Simulation summary

Task: estimate the r2SCAN+U result for Sr₂LaYFe₂Al₂O₁₁ (space group P4/mmm).
Answer: calculated density 5.44 g/cm³ and energy above the convex hull of competing phases 78 meV atom⁻¹

Task: estimate the r²SCAN result for BaAg₂MnO₆ (space group P2₁) (remark: the magnetic order is undecided).
Answer: net magnetic moment μ 0.10 μ_B/atom

Task: estimate the HSE result for La₂GaP (space group Cmcm).
Answer: computed band-gap energy 0.00 eV

Task: estimate the r²SCAN result for Ti2TaVN6 (space group P-4m2).
Answer: max. atomic moment 1.43 μB and magnetic energy difference ΔE = E_other − EFM (lowest-energy other order) -105 meV per magnetic atom